Simulation summary

CdZnS2 [P3m1], +1% biaxial strain in the (0001) plane / DFT (LDA) / calculated smallest direct gap 1.244 eV
CdZnNb2S7 [C2], -0.75% biaxial strain in the (001) plane / DFT-PBEsol / calculated smallest direct gap 0.651 eV
monoclinic ZrGeSi<sub>4</sub>N<sub>8</sub> [Pm, monoclinic], +3% uniaxial strain along [001], other dimensions held / DFT-PBE / calculated smallest direct gap 2.309 eV
orthorhombic SnGe<sub>2</sub>O<sub>6</sub> [C222, orthorhombic], at 4 GPa / DFT-PBEsol / calculated smallest direct gap 2.788 eV
3R-molybdenum diselenide / GW (G₀W₀@PBE) / calculated smallest direct gap 1.968 eV [measured: MoSe2 (2H, P63/mmc): smallest direct gap 1.69 eV (single crystal, 77 K, A exciton series limit, E perpendicular to c, exciton absorption series)]
orthorhombic potassium aurate (KAuO<sub>2</sub>) [Cmcm, orthorhombic] / r²SCAN0 / calculated smallest direct gap 4.720 eV
trigonal Al<sub>2</sub>AsSb [P3m1, trigonal], -1% biaxial strain in the (0001) plane / r²SCAN+D3(BJ) / calculated smallest direct gap 0.949 eV
CaHgCl<sub>4</sub>, 2D sheet / PW91 / calculated smallest direct gap 2.607 eV
monoclinic HgZn<sub>5</sub>Te<sub>6</sub> [Cm, monoclinic] / DFT-PBEsol / calculated smallest direct gap 0.809 eV
tetragonal tricadmium silicate (Cd<sub>3</sub>SiO<sub>5</sub>) [P4/nmm, tetragonal], +1% biaxial strain in the (001) plane / DFT-PBEsol / calculated smallest direct gap 0.940 eV
hexagonal MgSc<sub>2</sub>C<sub>2</sub> [P-6m2, hexagonal] / SCAN / calculated smallest direct gap 0.322 eV
monoclinic Ti<sub>2</sub>GeO<sub>6</sub> [C2, monoclinic] / PBE+U / calculated smallest direct gap 3.825 eV
MgCd2ZnO4 [P3m1], +2.4% biaxial strain in the (10-10) plane / DFT-HSE06 / calculated smallest direct gap 1.423 eV
27R-SiC [R3m] / GFN1-xTB (tight binding) / calculated smallest direct gap 3.118 eV [measured: SiC (3C, F-43m): smallest direct gap 6.0 eV (298 K)]
Sn4SSe2Te [Pm] / rev-vdW-DF2 / calculated smallest direct gap 0.724 eV
CsTlP2S6 [Imm2], +2.4% biaxial strain in the (100) plane, other dimensions held / PBE0@PBE / calculated smallest direct gap 3.590 eV